Simulation summary

PbFCl-type ZrOS, (1 0 0) slab, 3.6 Å thick by PBE => electron affinity (EA) 4.4 eV
chalcopyrite CdSnAs$_2$ (I$\bar{4}$2d), (1 1 0) slab, 8.7 Å thick by WC => electron affinity (EA) 4.2 eV [expt.: CdSnAs2 (I-42d): electron affinity = 4.9 eV]
monoclinic ordered In$_{0.5}$Ga$_{0.5}$S$_{0.25}$Se$_{0.75}$ (Cm), atomically thin sheet, 1 monolayer by PBE+rVV10L (remark: doubtful) => electron affinity (EA) 4.4 eV
monoclinic ordered Mg$_{0.5}$Cd$_{0.5}$ClBr (Cm), atomically thin sheet, N = 3 layers by HSE06 (remark: doubtful) => electron affinity (EA) 3.3 eV
trigonal SnSSe (P$\bar{3}$m1), atomically thin sheet, N = 2 layers by PBE+D3(BJ) => electron affinity (EA) 5.1 eV
beta-Sn3N4 (P63/m), (0001) surface, 8.6 Å film by PBE => electron affinity (EA) 5.6 eV
tetragonal ordered InP$_{0.6}$Sb$_{0.4}$ (I$\bar{4}$m2), (1 0 0) slab, 6.5 Å thick by PBEsol => electron affinity (EA) 4.6 eV
monoclinic ordered Sn$_{0.75}$Ge$_{0.25}$Se (Cm), atomically thin sheet, 1 monolayer by rev-vdW-DF2 (remark: doubtful) => electron affinity (EA) 3.8 eV